Computed values

bixbyite indium oxide, Si_In-V_O pair, charge +3, C1 symmetry | HSE06 at r²SCAN's lattice | average distance between the defect Si atom and 4 neighboring O atoms 1.673 Å
cubic yttrium oxide (space group Ia-3), Si_Y-Si_Y pair, charge +2, C1 symmetry | HSE06 at r²SCAN's lattice | d_avg(Si–O) for the second of two defect Si atoms (4 O neighbors) 1.680 Å | ⟨d(Si–O)⟩ over 4 O neighbors of one of the defect's two Si atoms 1.680 Å